Simulation summary

compound & space group & functional & remark & ω$_{max}$(Γ) [cm^-1] \\
\hline
CaI$_{4}$Tl$_{2}$ & C2/m & MACE-MPA-0 (machine-learned potential) & doubtful: it relaxed to a cell whose proportions differ from the given one's by over 8%; without LO-TO splitting & 156 \\